Simulation summary

amorphous HfO2 with 6.7 OH per nm², HfCl4 adsorbed on a full inhibitor layer of hexafluoroacetylacetone (enol) (bound by Hhfac + OH* → C5HO2F6* + H2O; 2.5 per nm²), less one molecule per cell,, 1.19 nm² cell, gas at 10 Pa by transition-state theory on rev-vdW-DF2//r2SCAN+rVV10 (remark: not checked against measurements; one patch of a glass that a learned potential made; the reference layer relaxed to a lower form; with estimated vibrations) → log10 of the equilibrium fractional coverage of the molecular (non-dissociated) precursor state at 250 °C, ignoring its reactions -3.0
amorphous SiO2 with 4.1×10¹⁴ OH/cm², reaction C8H18O3P* + H2O → OctPO3H2 + OH* at a full inhibitor layer of octylphosphonic acid (bound by OctPO3H2 + OH* → PC8H18O3* + H2O; 4.1 per nm²), 10 Pa gas pressure, 1.45 nm² cell by transition-state theory on rev-vdW-DF2//r2SCAN+rVV10 (remark: r2SCAN+rVV10 missed its lab check on layers' densities and losses; one patch of a glass that a learned potential made; the reference surface relaxed to a lower form; the slab has a lower form) → Arrhenius activation energy of the gaseous product's desorption step, 250 °C 1.22 eV, log10 k in s⁻¹ for the product desorption step at 250 °C 10.6
bare Ru(0001), tricarbonyl(trimethylenemethane)ruthenium adsorbed on a full inhibitor layer of 1,3-diisopropylimidazol-2-ylidene (bound by IiPr → C9H15N2* + ½ H2; 1.9 per nm²), less one molecule per cell,, 1.57 nm² cell by transition-state theory on optB88-vdW//r2SCAN+rVV10 (remark: not checked against measurements; with estimated vibrations) → Arrhenius activation energy of molecular desorption at 250 °C 3.18 eV, decadic logarithm of the molecular desorption rate constant in s⁻¹ at 150 °C -19.7, decadic logarithm of the molecular desorption rate constant in s⁻¹ at 250 °C -12.4, decadic logarithm of the molecular desorption rate constant in s⁻¹ at 350 °C -7.5
clean TiN(100) surface, reaction Ru(EtCp)2 → C14H17Ru* + H* (by C-H scission, on the surface's metal atoms; Ru(EtCp)2 = bis(ethylcyclopentadienyl)ruthenium) at a full inhibitor layer of benzaldehyde (bound by benzaldehyde → benzaldehyde*; 2.2 per nm²), 10 Pa gas pressure, 1.78 nm² cell by transition-state theory on rev-vdW-DF2//r2SCAN+rVV10 (remark: not checked against measurements; from a constrained structure, not a true saddle; its electronic state is in doubt; with estimated vibrations) → Arrhenius Ea of the reaction from the adsorbed state at 250 °C 1.58 eV, log k (base 10, k in s⁻¹) for the surface reaction from the adsorbed state at 250 °C -1.8, log10 of the reaction probability per impingement at T = 250 °C -13.7
bare Cu(111), reaction RuO4 → RuO3* + O* at a full inhibitor layer of isopropanol (bound by iPrOH → C3H7O* + ½ H2; 3.4 per nm²), 1.48 nm² cell, gas at 10 Pa by transition-state theory on r2SCAN+rVV10 (remark: not checked against measurements; the inhibitors move aside, over an unknown barrier; the product can fall back, so it assumes a further step that takes 1 s; with estimated vibrations) → log10 of the site-normalized net reaction rate in s⁻¹ at 150 °C, with competing channels neglected -1.9, log10 of the site-normalized net reaction rate in s⁻¹ at 250 °C, with competing channels neglected -1.4, log10 of the site-normalized net reaction rate in s⁻¹ at 350 °C, with competing channels neglected -1.1
W (110), bare, reaction C2H5S* + H2 → EtSH + H* at a full inhibitor layer of ethanethiol (bound by EtSH → C2H5S* + ½ H2; 6.1 per nm²), 10 Pa gas pressure, 1.48 nm² cell by transition-state theory on rev-vdW-DF2//r2SCAN+rVV10 (remark: r2SCAN+rVV10 missed its lab check on layers' densities and losses; a higher saddle may lie on the way; an unconfirmed saddle; the loss may only thin the layer; the saddle covers only an earlier part of the step) → log10 of the site-normalized net reaction rate in s⁻¹ at 150 °C, with competing channels neglected -10.9, log10 of the site-normalized net reaction rate in s⁻¹ at 250 °C, with competing channels neglected -7.5, log10 of the site-normalized net reaction rate in s⁻¹ at 350 °C, with competing channels neglected -5.2, log10 of the site-normalized net reaction rate in s⁻¹ at 450 °C, with competing channels neglected -3.6